First-principles data

r²SCAN+rVV10 predicts that the etch step (*Si)2(*SiCl)Si• + CF4(g) → (*Si)2(*SiCl)SiF + CF3(g) (the dangling bond taking F from CF4) on Si(100)-(2×1), with one Cl on each dimer atom (1.18 nm² cell) (remark: its k-points omit Γ, so the gap may be too wide) has a lowest unoccupied level of the slab (after the step, with any gaseous product gone, relative to vacuum) of -4.77 eV.